DFT results

At the LAK on r2SCAN geometries level, a Zn atom (bonded to 5 O at 2.00 to 2.27 Å) in amorphous InGaZnO4 (cooled at 3 K/ps) (defect-free, quenched sample 4) (remark: such values missed their lab check; a learned potential made the glass) shows a ⁶⁷Zn quadrupole coupling constant (C_Q) of -20.5 MHz. At the rev-vdW-DF2 with spin-orbit coupling level, monolayer SnSe2 on a polar monolayer of CuInP2Se6 (√3×√3 on 1×1 cells, rotated by 30°, the polar layer strained to fit, the polar layer's dipole away from SnSe2, which lies on its side without the Cu) (remark: not checked against measurements) shows a ΔE_v (SnSe2 edge minus polar-layer edge) of 0.087 eV, a valence band edge E_v of SnSe2 referenced to the vacuum level beneath the polar layer of -5.656 eV, a conduction band offset ΔE_c (SnSe2 minus polar layer) of 0.150 eV and an E_C of SnSe2 relative to E_vac on the polar-layer side of the stack of -4.949 eV. According to DD-RSH-CAM, S on O's site in alpha-quartz SiO2 (P3221) (remark: the carriers may be the host's own) has a q_min (lowest stable charge state) of -2 e. According to HSE, Hf on Al's site in InAl7N8 (Cm) (an ordered alloy, on the 4b site with 4 N neighbours at a mean 1.89 Å) (remark: a lower state may be missing; spin-orbit coupling matters here, and is left out; less sure for a partly filled d or f shell; the host's gap may be too narrow; this method missed its lab check) has a trap level E_t − E_v (0/+1) of 4.38 eV and a trap depth E_c − E_t (0/+1) of 0.17 eV. According to transition-state theory on optB88-vdW//r2SCAN+rVV10, the reaction MeSH → SMe* + H* (by S-H scission; MeSH = methanethiol) on amorphous HfO2 surface bearing 6.7 OH groups per nm² (10 Pa gas pressure, 1.19 nm² cell) (remark: r2SCAN+rVV10 missed its lab check on sticking probabilities; one patch of a glass that a learned potential made; other bonds change too; the product can fall back, so it assumes a further step that takes 1 s; with estimated vibrations) has a base-10 logarithm of the per-site net rate in s⁻¹ at 150 °C, assuming no competing reactions of -5.5, a base-10 logarithm of the per-site net rate in s⁻¹ at 250 °C, assuming no competing reactions of -6.8, a base-10 logarithm of the per-site net rate in s⁻¹ at 350 °C, assuming no competing reactions of -7.6 and a base-10 logarithm of the per-site net rate in s⁻¹ at 450 °C, assuming no competing reactions of -8.2. According to LAK on r2SCAN geometries, an O atom (neighbours Zn at 1.95 Å (which has 4 O), Zn at 1.96 Å (4 O), Zn at 1.96 Å (3 O), Zn at 2.08 Å (4 O); 2.51 Å from the defect) at interstitial H (charge 0; as H on metal; nearest metals Zn at 1.7 Å, Zn at 1.7 Å, Zn at 2.4 Å, Zn at 2.7 Å and Zn at 2.8 Å) in amorphous In-Zn-O with In:Zn = 1:5 (remark: a learned potential made the glass; this form is never the stable one in HSE06) has a s-orbital spin population in the atom's PAW sphere of 0.002 electrons and a p-electron spin moment of the atom within its PAW sphere of 0.063 electrons. According to RPBE//rev-vdW-DF2, the reaction Ti(N(CH3)2)4* + H* → Ti(N(CH3)2)3* + HN(CH3)2* on Si-terminated TiSi(210) (axes b < c < a) has an E_act vs. separately adsorbed reactants of 0.51 eV. At the LAK on r2SCAN geometries level, an O atom (bonded to 2 Ga and 1 Zn; to 1 In, 2 Ga and 1 Zn without the defect; 2.79 Å from the defect) at interstitial H (charge -1; as a hydroxyl; nearest metals In at 2.5 Å, Zn at 2.5 Å, In at 2.9 Å, Zn at 3.0 Å and In at 3.2 Å) in amorphous In-Ga-Zn oxide (In:Ga:Zn = 2:2:1) (remark: such values missed their lab check; a learned potential made the glass; metals trap two of the electrons, and in HSE06 such forms are almost never as stable as charge +1; includes a lasting rearrangement of the glass) shows a ¹⁷O quadrupole coupling constant (C_Q) of 3.46 MHz. At the HISS level, a regular Ga atom (as a self-trapping site) near the interface of amorphous SiO2 on amorphous InGaZnO4 (model 2) (d = 4.2 Å from interface 1 into a-InGaZnO4, local coordination 4 × O) (remark: one site in one model; shallow levels aren't counted) shows a stable defect charge from VBM to CBM of amorphous InGaZnO4 of 0.00 e. At the r2SCAN+rVV10 level, the reaction SiCl4(g) → SiCl3* + Cl* (dissociative adsorption) at two top atoms that surface each other across a trough (bare Si and bare Si) on H-covered Si(110) surface, apart from the reacting sites (surface supercell of 1.25 nm²) shows a zero-point vibrational energy (ZPVE) correction to the barrier height, measured from the adsorbed state of -0.01 eV, a change in the transition-state energy on including ZPE, versus separated reactants of -0.01 eV, a change in zero-point energy on adsorption, before reaction of 0.01 eV and a difference in zero-point energy between the product and the separated reactants (product minus reactants) of 0.04 eV. According to r2SCAN+rVV10, polar o-ZrO2 with 18.8% of the cations replaced by Y and 4.69% of the O sites left vacant as compensation (zero stress, single Zr26Y6O61 SQS, single domain, axis 1 ∥ long axis, axis 3 ∥ P (fluorite reference)) (remark: not checked against measurements; the polar phase is strongly distorted; a more distorted form of the stress-free polar phase is lower) has an e33 of -0.05 C/m², an e31 of 0.98 C/m², an e32 of -0.23 C/m², an e15 of 0.23 C/m² and an e24 of 0.83 C/m². At the CCSD(T)//ωB97X-D3(BJ) level, gaseous CrCl4 (name: chromium tetrachloride) (remark: not checked against measurements; a large triples correction; spin-contaminated) shows a vertical ionization energy of 10.17 eV and a VDE of the anion of 4.62 eV.